At the r2SCAN with half a core hole level, an O atom (neighbours Ga at 1.83 Å (which has 4 O), Ga at 1.89 Å (4 O), Zn at 1.94 Å (4 O)) in a-InGaZnO$_4$ (low density, 5.24 g/cc) (undefected host, quenched structure no. 4, broadening width 1 eV, energies corrected to reproduce the experimental peak in ZnO) (remark: not checked against measurements; a learned potential made the glass) shows a peak cross-section of the O K-edge absorption (1st of 2 peaks) of 1.29 Mb and a peak cross-section of the O K-edge absorption (2nd of 2 peaks) of 1.12 Mb.